According to RPBE//rev-vdW-DF2, the reaction Ru(C2H5)Cp(CO)2* + O* → Ru(C2H4)Cp(CO)2* + OH* on Ru(0001) precovered with 5.0 O per nm² (1.59 nm² cell) (remark: the clean surface's cell may differ in width) has a transition-state energy relative to that on the clean surface, both referenced to the gas phase of 1.31 eV.